Simulation summary

Q: What does BLYP give for Ni2AuBi [Fm-3m]?
A: The formation energy per atom is 0.2 eV atom⁻¹.

Q: What does GFN1-xTB (tight binding) give for ordered WS0.25Se1.75 [Pm, #6] (+1% biaxial strain in the (001) plane, other dimensions held)?
A: The directional harmonic mean hole mass ⟨1/m_h*⟩⁻¹ is 0.739 m_0, the elastic strain energy is 2.391 meV per atom and the average in-plane stress (tensile positive) is 2.015 GPa.

Q: What does PBE+U give for CsCuVO4 [P31c, #159]?
A: The net magnetization is 0.1 Bohr magnetons per atom.

Q: What does PBE give for AuCdIn8 [C222] (remark: doubtful)?
A: The density of states within about 0.2 eV of the Fermi energy is 0.417 states/eV per atom.

Q: What does PBE give for ordered Hf0.375Ti0.625N [P4/mmm, #123]?
A: The density of states within about 0.4 eV of the Fermi energy is 0.426 states/eV per atom and the energy per atom referenced to the Pmmm atomic arrangement is 1.377 meV per atom.

Q: What does GW (G0W0 from PBEsol) give for anatase titanium dioxide [I41/amd, #141] (+2% uniaxial strain along [110], other dimensions held)?
A: The calculated band-gap energy is 3.6 eV.
Experimentally, unstrained TiO2 (anatase, I41/amd) has a band gap of 3.2 eV (bulk value).

Task: estimate the PBEsol result for ZrTaWC3 [P-3m1, #164] (P-3m1 order with 33% unlike pairs).
Answer: volume 11 Å³ per atom

Q: What does MACE-MPA-0 (machine-learned potential) give for ordered Sn0.125Ge0.875 [P-43m, #215]?
A: The formation energy per atom is 0.0 eV atom⁻¹.